| compound | space group | theory | Debye temperature from elastic constants [K] |
|---|---|---|---|
| FePdPt<sub>5</sub> | Cm | EAM (force field) | 264.0 |
| Ba<sub>2</sub>BrFN<sub>2</sub>Sr<sub>2</sub> | P2/m | SevenNet-0+D3(BJ) (machine-learned potential) | 237.2 |
| Mo<sub>2</sub>Si<sub>8</sub>VW | Cmm2 | PBEsol | 686.6 |
| AsNiSb | Pmn2<sub>1</sub> | LDA | 332.9 |
| NbRuTa | Fmm2 | HSE06 | 338.0 |
| O<sub>4</sub>SeTe | C222<sub>1</sub> | AM05 | 245.3 |
| ZrTeSe | Cm | MACE-MPA-0 (machine-learned potential) | 217.6 |
| Ag<sub>4</sub>Cu<sub>4</sub>Rh | I4/mmm | MACE-MPA-0 (machine-learned potential) | 271.2 |
| Pt<sub>3</sub>Ti<sub>5</sub> | Cmmm | EAM (force field) | 228.2 |
| Cu<sub>2</sub>GeSTe<sub>2</sub> | Imm2 | PBEsol | 236.2 |
| lanthanum yttriate (LaYO<sub>3</sub>) | C2/m | HSE06 | 371.0 |
| As<sub>2</sub>In<sub>4</sub>NP | Pmm2 | PET-OMAD-S (machine-learned potential) | 265.4 |
| Hf<sub>2</sub>InN | R3m | PBEsol | 360.6 |
| C<sub>6</sub>Nb<sub>5</sub>Ti | C2/m | PBEsol | 797.4 |
| AlGa<sub>2</sub>LaPt | Imm2 | PBEsol | 282.1 |
| N<sub>2</sub>Ti<sub>5</sub>V<sub>3</sub> | I4/mmm | PET-OMAD-S (machine-learned potential) | 530.1 |